Calculated properties

1. CuAlSnSe4 (space group I-4), +2% biaxial strain parallel to (001): LAK volume 26.9 Å³/atom
2. Ir2ZnAl (space group I4/mmm): r2SCAN+SOC volume 13.4 Å³/atom
3. Ag2CdGeS2Te2 (space group Fmm2): HSE06 hybrid DFT volume 27.6 Å³/atom
4. SrLaAuIn (space group F-43m): r2SCAN+SOC volume 29.4 Å³/atom
5. KLa2NbO6 (space group C2/m), -1.5% biaxial strain parallel to (010): DFT (PBEsol) strain energy Es 4.590 meV/atom, direction-averaged in-plane stress σip (positive for tension) -3.266 GPa
6. Rb2MgC2O6 (space group R-3m): DFT (PBEsol) bulk modulus B 52 GPa
7. BaPtZnIn (space group R3m), +0.75% strain applied along the [0001] axis: HSE06 hybrid DFT volume 27.0 Å³/atom
8. Pt2Ni2GeSi (space group P4mm): r2SCAN-L volume 13.4 Å³/atom